First-principles data

When orthorhombic CuAsTe2 in #62 (temperature: 300) is calculated with Boltzmann equation in r²SCAN+rVV10, the average κ_L at 300 K (BTE, r2SCAN) is 1.27 W/m-K, the ⟨Γ/ω⟩ (phonon BTE, r2SCAN, 300 K) is 3.08 % and the off-diagonal fraction κ_OD/κ_L at 300 K (BTE, r2SCAN) is 9.54 %. When tetragonal ThCuLa2O6 in #123 (temperature: 300) is calculated with Boltzmann equation in r²SCAN (remark: without scattering by spins), the average κ_L at 300 K (BTE, r2SCAN) is 7.06 W/m-K, the κ_lat along the lowest-conductivity axis (T = 300 K, r²SCAN) is 4.35 W/m-K and the maximum-to-minimum directional phonon thermal conductivity ratio at 300 K from the r²SCAN functional is 1.9. When monoclinic Be2MgS3 in #9 (temperature: 300) is calculated with Boltzmann equation in r²SCAN+rVV10, the average κ_L at 300 K (BTE, r2SCAN) is 23.15 W/m-K, the lowest directional κ_L at 300 K (r2SCAN+vdW) is 22.2 W/m-K, the ratio of maximum to minimum directional lattice thermal conductivity at 300 K from the Boltzmann transport equation with the r2SCAN functional is 1.10, the ⟨Γ/ω⟩ (phonon BTE, r2SCAN, 300 K) is 0.62 % and the off-diagonal fraction κ_OD/κ_L at 300 K (BTE, r2SCAN) is 1.27 %. We ran Boltzmann equation in r²SCAN on hexagonal Ta3LaO6 in #182 (temperature: 300) and found that its average κ_L at 300 K (BTE, r2SCAN) is 26.42 W/m-K, its κ_lat along the lowest-conductivity axis (T = 300 K, r²SCAN) is 7.98 W/m-K, its maximum-to-minimum directional phonon thermal conductivity ratio at 300 K from the r²SCAN functional is 4.5, its r2SCAN average phonon linewidth-to-frequency ratio at 300 K is 0.5 % and its off-diagonal fraction κ_OD/κ_L at 300 K (BTE, r2SCAN) is 1.25 %. We ran Boltzmann equation in r²SCAN on orthorhombic ZnCd2LaP3 in #63 (temperature: 300) and found that its average κ_L at 300 K (BTE, r2SCAN) is 4.87 W/m-K, its lowest principal lattice thermal conductivity at 300 K from the phonon Boltzmann equation with r2SCAN force constants is 1.19 W/m-K, its ratio of maximum to minimum directional lattice thermal conductivity at 300 K from the Boltzmann transport equation with the r2SCAN functional is 5.67, its ⟨Γ/ω⟩ (phonon BTE, r2SCAN, 300 K) is 2.39 % and its off-diagonal fraction κ_OD/κ_L at 300 K (BTE, r2SCAN) is 2.61 %. We ran Boltzmann equation in r²SCAN on corundum (Al2O3) (temperature: 300, grain: 20) and found that its average κ_L at 300 K (BTE, r2SCAN) is 36.44 W/m-K, its lowest principal lattice thermal conductivity at 300 K from the phonon Boltzmann equation with r2SCAN force constants is 35.30 W/m-K, its ratio of maximum to minimum directional lattice thermal conductivity at 300 K from the Boltzmann transport equation with the r2SCAN functional is 1.10, its ⟨Γ/ω⟩ (phonon BTE, r2SCAN, 300 K) is 0.72 %, its off-diagonal fraction κ_OD/κ_L at 300 K (BTE, r2SCAN) is 1.68 % and its r2SCAN orientationally averaged lattice thermal conductivity κ_lat for 20 nm grains at 300 K is 12.8 W/m-K. Experimentally, Al2O3 (R-3c) has a thermal conductivity of 0.35 W/(cm K) (sapphire, 300 K). We ran Boltzmann equation in r²SCAN+rVV10 on trigonal MoVTe2Cl2 in #156 (temperature: 300, grain: 50) (remark: without scattering by spins) and found that its average κ_L at 300 K (BTE, r2SCAN) is 15.50 W/m-K, its lowest principal lattice thermal conductivity at 300 K from the phonon Boltzmann equation with r2SCAN force constants is 0.66 W/m-K, its ratio of maximum to minimum directional lattice thermal conductivity at 300 K from the Boltzmann transport equation with the r2SCAN functional is 34.82 and its orientationally averaged lattice contribution to the thermal conductivity for a crystallite size of 50 nm at 300 K (vdW-corrected r2SCAN) is 6.8 W/m-K. We ran Boltzmann equation in r²SCAN on Ga4Ge3O12 in C2/m (temperature: 300) and found that its average κ_L at 300 K (BTE, r2SCAN) is 15.79 W/m-K, its κ_lat along the lowest-conductivity axis (T = 300 K, r²SCAN) is 9.60 W/m-K, its ratio of maximum to minimum directional lattice thermal conductivity at 300 K from the Boltzmann transport equation with the r2SCAN functional is 2.61, its ⟨Γ/ω⟩ (phonon BTE, r2SCAN, 300 K) is 1.20 % and its off-diagonal fraction κ_OD/κ_L at 300 K (BTE, r2SCAN) is 3.22 %. When orthorhombic CdHgMg2S4 in #31 (temperature: 300) is calculated with Boltzmann equation in r²SCAN, the average κ_L at 300 K (BTE, r2SCAN) is 2.92 W/m-K, the r2SCAN average phonon linewidth-to-frequency ratio at 300 K is 2.3 % and the off-diagonal fraction κ_OD/κ_L at 300 K (BTE, r2SCAN) is 4.89 %. When Li2HgSiTe4 in I-42m (temperature: 300) is calculated with Boltzmann equation in r²SCAN+rVV10, the average κ_L at 300 K (BTE, r2SCAN) is 1.42 W/m-K, the lowest principal lattice thermal conductivity at 300 K from the phonon Boltzmann equation with r2SCAN force constants is 1.08 W/m-K, the ratio of maximum to minimum directional lattice thermal conductivity at 300 K from the Boltzmann transport equation with the r2SCAN functional is 1.47, the ⟨Γ/ω⟩ (phonon BTE, r2SCAN, 300 K) is 3.08 % and the off-diagonal fraction κ_OD/κ_L at 300 K (BTE, r2SCAN) is 6.01 %. When orthorhombic In4S3 in #58 (temperature: 300) is calculated with Boltzmann equation in r²SCAN+rVV10, the average κ_L at 300 K (BTE, r2SCAN) is 0.84 W/m-K, the ⟨Γ/ω⟩ (phonon BTE, r2SCAN, 300 K) is 4.29 % and the off-diagonal fraction κ_OD/κ_L at 300 K (BTE, r2SCAN) is 18.32 %. When cubic Ga12ZnRb4Sb4P6 in #217 (temperature: 300) is calculated with Boltzmann equation in r²SCAN, the average κ_L at 300 K (BTE, r2SCAN) is 2.33 W/m-K, the lowest principal lattice thermal conductivity at 300 K from the phonon Boltzmann equation with r2SCAN force constants is 2.33 W/m-K, the ratio of maximum to minimum directional lattice thermal conductivity at 300 K from the Boltzmann transport equation with the r2SCAN functional is 1.00, the ⟨Γ/ω⟩ (phonon BTE, r2SCAN, 300 K) is 1.54 % and the off-diagonal fraction κ_OD/κ_L at 300 K (BTE, r2SCAN) is 10.21 %. When rhombohedral SnKSb in #160 (temperature: 300) is calculated with Boltzmann equation in r²SCAN, the average κ_L at 300 K (BTE, r2SCAN) is 2.54 W/m-K, the lowest principal lattice thermal conductivity at 300 K from the phonon Boltzmann equation with r2SCAN force constants is 1.48 W/m-K, the ratio of maximum to minimum directional lattice thermal conductivity at 300 K from the Boltzmann transport equation with the r2SCAN functional is 2.07, the ⟨Γ/ω⟩ (phonon BTE, r2SCAN, 300 K) is 2.01 % and the off-diagonal fraction κ_OD/κ_L at 300 K (BTE, r2SCAN) is 1.37 %. We ran Boltzmann equation in r²SCAN on calcite-type AlBO3 (temperature: 300) and found that its average κ_L at 300 K (BTE, r2SCAN) is 44.32 W/m-K, its κ_lat along the lowest-conductivity axis (T = 300 K, r²SCAN) is 42.5 W/m-K, its ratio of maximum to minimum directional lattice thermal conductivity at 300 K from the Boltzmann transport equation with the r2SCAN functional is 1.06, its ⟨Γ/ω⟩ (phonon BTE, r2SCAN, 300 K) is 0.55 % and its off-diagonal fraction κ_OD/κ_L at 300 K (BTE, r2SCAN) is 1.03 %. We ran Boltzmann equation in r²SCAN+rVV10 on AuAlSnTe4 in I-4 (temperature: 300) and found that its average κ_L at 300 K (BTE, r2SCAN) is 0.91 W/m-K, its lowest principal lattice thermal conductivity at 300 K from the phonon Boltzmann equation with r2SCAN force constants is 0.83 W/m-K, its ratio of maximum to minimum directional lattice thermal conductivity at 300 K from the Boltzmann transport equation with the r2SCAN functional is 1.15, its ⟨Γ/ω⟩ (phonon BTE, r2SCAN, 300 K) is 2.71 % and its off-diagonal fraction κ_OD/κ_L at 300 K (BTE, r2SCAN) is 5.86 %. We ran Boltzmann equation in r²SCAN on trigonal Co3Fe2W2Ti3NaAs6 in #156 (temperature: 300) and found that its average κ_L at 300 K (BTE, r2SCAN) is 8.04 W/m-K, its κ_lat along the lowest-conductivity axis (T = 300 K, r²SCAN) is 1.00 W/m-K, its maximum-to-minimum directional phonon thermal conductivity ratio at 300 K from the r²SCAN functional is 11.6, its r2SCAN average phonon linewidth-to-frequency ratio at 300 K is 0.6 % and its off-diagonal fraction κ_OD/κ_L at 300 K (BTE, r2SCAN) is 2.05 %. We ran Boltzmann equation in r²SCAN on tetragonal TaAu2CuTe4 in #111 (temperature: 300) and found that its average κ_L at 300 K (BTE, r2SCAN) is 2.22 W/m-K, its lowest principal lattice thermal conductivity at 300 K from the phonon Boltzmann equation with r2SCAN force constants is 2.16 W/m-K, its ratio of maximum to minimum directional lattice thermal conductivity at 300 K from the Boltzmann transport equation with the r2SCAN functional is 1.08, its ⟨Γ/ω⟩ (phonon BTE, r2SCAN, 300 K) is 2.79 % and its off-diagonal fraction κ_OD/κ_L at 300 K (BTE, r2SCAN) is 1.59 %. When half-Heusler PbPdZr (temperature: 300) is calculated with Boltzmann equation in r²SCAN, the average κ_L at 300 K (BTE, r2SCAN) is 10.04 W/m-K, the lowest principal lattice thermal conductivity at 300 K from the phonon Boltzmann equation with r2SCAN force constants is 10.04 W/m-K, the ratio of maximum to minimum directional lattice thermal conductivity at 300 K from the Boltzmann transport equation with the r2SCAN functional is 1.00, the ⟨Γ/ω⟩ (phonon BTE, r2SCAN, 300 K) is 0.58 % and the off-diagonal fraction κ_OD/κ_L at 300 K (BTE, r2SCAN) is 0.47 %. When cubic Bi3La3Li6Te4O24 in #214 (temperature: 300) is calculated with Boltzmann equation in r²SCAN, the average κ_L at 300 K (BTE, r2SCAN) is 0.93 W/m-K, the lowest principal lattice thermal conductivity at 300 K from the phonon Boltzmann equation with r2SCAN force constants is 0.93 W/m-K, the ratio of maximum to minimum directional lattice thermal conductivity at 300 K from the Boltzmann transport equation with the r2SCAN functional is 1.00, the r2SCAN average phonon linewidth-to-frequency ratio at 300 K is 6.7 % and the proportion of the phonon thermal conductivity due to interband tunnelling at 300 K in r2SCAN is 76 %. We ran Boltzmann equation in r²SCAN+rVV10 on CsKGa2O4 in Pbca (temperature: 300) and found that its average κ_L at 300 K (BTE, r2SCAN) is 1.15 W/m-K, its mode-averaged phonon linewidth normalized by frequency at 300 K in r2SCAN with van der Waals corrections is 5.6 % and its proportion of κ_lat due to interband phonon tunnelling at 300 K (r2SCAN with vdW interactions) is 51 %. When rhombohedral YLu3C3 in #161 (temperature: 300) is calculated with Boltzmann equation in r²SCAN, the average κ_L at 300 K (BTE, r2SCAN) is 4.36 W/m-K, the lowest principal lattice thermal conductivity at 300 K from the phonon Boltzmann equation with r2SCAN force constants is 4.02 W/m-K, the ratio of maximum to minimum directional lattice thermal conductivity at 300 K from the Boltzmann transport equation with the r2SCAN functional is 1.26, the ⟨Γ/ω⟩ (phonon BTE, r2SCAN, 300 K) is 1.58 % and the off-diagonal fraction κ_OD/κ_L at 300 K (BTE, r2SCAN) is 8.05 %. We ran Boltzmann equation in r²SCAN+rVV10 on CuSbTeSe in Pnma (temperature: 300) and found that its average κ_L at 300 K (BTE, r2SCAN) is 1.73 W/m-K, its lowest principal lattice thermal conductivity at 300 K from the phonon Boltzmann equation with r2SCAN force constants is 0.97 W/m-K, its ratio of maximum to minimum directional lattice thermal conductivity at 300 K from the Boltzmann transport equation with the r2SCAN functional is 2.40, its ⟨Γ/ω⟩ (phonon BTE, r2SCAN, 300 K) is 3.86 % and its off-diagonal fraction κ_OD/κ_L at 300 K (BTE, r2SCAN) is 6.27 %. We ran Boltzmann equation in r²SCAN on orthorhombic NbTaRaSe4 in #57 (temperature: 300) and found that its average κ_L at 300 K (BTE, r2SCAN) is 2.88 W/m-K, its lowest principal lattice thermal conductivity at 300 K from the phonon Boltzmann equation with r2SCAN force constants is 1.76 W/m-K, its ratio of maximum to minimum directional lattice thermal conductivity at 300 K from the Boltzmann transport equation with the r2SCAN functional is 2.08, its ⟨Γ/ω⟩ (phonon BTE, r2SCAN, 300 K) is 0.80 % and its off-diagonal fraction κ_OD/κ_L at 300 K (BTE, r2SCAN) is 2.28 %. We ran Boltzmann equation in r²SCAN on tetragonal Sn4Ag3SiP6 in #121 (temperature: 300) and found that its average κ_L at 300 K (BTE, r2SCAN) is 0.75 W/m-K, its lowest principal lattice thermal conductivity at 300 K from the phonon Boltzmann equation with r2SCAN force constants is 0.74 W/m-K, its ratio of maximum to minimum directional lattice thermal conductivity at 300 K from the Boltzmann transport equation with the r2SCAN functional is 1.01, its ⟨Γ/ω⟩ (phonon BTE, r2SCAN, 300 K) is 4.37 % and its off-diagonal fraction κ_OD/κ_L at 300 K (BTE, r2SCAN) is 26.48 %.